| Formula | Space group | Functional | Refractive index | Birefringence |
|---|---|---|---|---|
| CaCd2Cl6 | P-31m, #162 | r2SCAN, of the electrons alone, at long wavelengths | 1.769 | 0.039 |